DFT results

Q: What does GGA-PBEsol give for LaTeF (P4/nmm)?
A: The bulk modulus B_0 is 76 GPa.